With RPBE//rev-vdW-DF2, we obtain for NH$_3$ adlayer on the Al-terminated Ni$_2$Al$_3$ (10-11) facet (lateral cell area: 1.21 nm²) (remark: not checked against measurements) an E$_{ads}$ per adsorbate at 0.8 nm⁻² (average, negative = bound) of -0.77 eV, an E$_{ads}$ per adsorbate at 4.1 nm⁻² (average, negative = bound) of -0.55 eV, an E$_{ads}$ per adsorbate at 5.8 nm⁻² (average, negative = bound) of -0.34 eV and an E$_{ads}$ per adsorbate at 8.3 nm⁻² (average, negative = bound) of -0.10 eV.
With RPBE//rev-vdW-DF2, we obtain for an adlayer of C2H4 on Ir(100) (1.19 nm² cell) (remark: a forced packing, past saturation) an E$_{ads}$ per adsorbate at 7.6 nm⁻² (average, negative = bound) of 0.25 eV.
With r2SCAN+rVV10//rev-vdW-DF2, we obtain for an AlF overlayer on Al-terminated D023-ZrAl$_3$(110) (lateral cell area: 1.47 nm²) (remark: not checked against measurements) an E$_{ads}$ per adsorbate at 0.7 nm⁻² (average, negative = bound) of -2.05 eV, an E$_{ads}$ per adsorbate at 10.2 nm⁻² (average, negative = bound) of -2.42 eV, an E$_{ads}$ per adsorbate at 12.2 nm⁻² (average, negative = bound) of -2.36 eV, an E$_{ads}$ per adsorbate at 12.9 nm⁻² (average, negative = bound) of -2.32 eV and an E$_{ads}$ per adsorbate at 13.6 nm⁻² (average, negative = bound) of -2.29 eV.
Calculations on an adlayer of vtms on Al/Cu-terminated θ-CuAl2(101) (1.88 nm² cell, vtms: vinyltrimethylsilane, SiC5H12) with r2SCAN+rVV10//rev-vdW-DF2 (remark: not checked against measurements) yield an E$_{ads}$ per adsorbate at 0.5 nm⁻² (average, negative = bound) of -0.97 eV, an E$_{ads}$ per adsorbate at 1.1 nm⁻² (average, negative = bound) of -1.01 eV, an E$_{ads}$ per adsorbate at 1.6 nm⁻² (average, negative = bound) of -0.99 eV, an E$_{ads}$ per adsorbate at 2.1 nm⁻² (average, negative = bound) of -1.05 eV and an E$_{ads}$ per adsorbate at 2.7 nm⁻² (average, negative = bound) of -0.91 eV.
With optB88-vdW//rev-vdW-DF2, we obtain for an adlayer of tmeda on Al-terminated NiAl(100) (1.49 nm² cell, tmeda: tetramethylethylenediamine) (remark: not checked against measurements; lies above a mixture of thinner and denser layers in rev-vdW-DF2) an E$_{ads}$ per adsorbate at 2.0 nm⁻² (average, negative = bound) of -1.39 eV.
Calculations on AlF overlayer on Rh(100) (lateral cell area: 1.16 nm²) with r2SCAN+rVV10//rev-vdW-DF2 (remark: not checked against measurements; lies above a mixture of thinner and denser layers in rev-vdW-DF2) yield an E$_{ads}$ per adsorbate at 5.2 nm⁻² (average, negative = bound) of -4.52 eV.
Calculations on MoO$_3$ overlayer on Mo(111) (lateral cell area: 1.2 nm²) with r2SCAN+rVV10//rev-vdW-DF2 (remark: not checked against measurements; at best metastable in rev-vdW-DF2) yield an E$_{ads}$ per adsorbate at 5.0 nm⁻² (average, negative = bound) of -6.75 eV.
With optB88-vdW//rev-vdW-DF2, we obtain for NH$_3$ adsorbed on Al/Ru-terminated RuAl(110) (lateral cell area: 1.01 nm²) (remark: not checked against measurements; at best metastable in rev-vdW-DF2) an E$_{ads}$ per adsorbate at 6.9 nm⁻² (average, negative = bound) of -0.61 eV.